Simulation summary

Crystal  Space group  Case  Method  Remark  Result
ordered Ta$_{0.75}$Nb$_{0.25}$Rh  I4/mmm, No. 139  -  PET-OMat-S (machine-learned potential)  without LO-TO splitting  top optical phonon 217 cm⁻¹
MgZnCdSe$_2$Te  Cm, No. 8  -  optB88-vdW+U  doubtful: it includes the strain energy of another functional's geometry  energy of mixing from MgZn2Se2Te and MgCd2Se2Te in the P3m1 structure -0.422 meV/atom
MoCu$_2$Ni  P4/mmm, No. 123  -  MACE-MPA-0 (machine-learned potential)  doubtful: it relaxed to a cell whose proportions differ from the given one's by over 8%  energy of formation 0.38 eV per atom
ordered Ba$_{0.5}$Ca$_{0.5}$C$_2$N$_2$S$_2$  C2, No. 5  -  HSE06 hybrid DFT  -  volume 20.3 Å³ per atom
SrCu$_2$SiS$_3$Se  P1, No. 1  (001) in-plane biaxial strain of +1.6%  r2SCAN meta-GGA  -  volume 21.7 Å³ per atom
TaSi5C6  P3m1  -  r2SCAN meta-GGA  -  energy of formation -0.21 eV per atom
SrPdAuSi$_2$  I-4m2, No. 119  +2.4% [110] uniaxial strain  vdW-DF2  -  volume 21.4 Å³ per atom
VTaNbC$_3$  P4mm, No. 99  -  DFT (PBEsol)  -  energy of formation -0.57 eV per atom